Computed values

According to WC, the (311) surface of alpha′-Ag3In (Pm-3m) (3.7 Å film) (remark: doubtful) has a density of states within about 0.2 eV of the Fermi level of 0.468 states/eV per atom.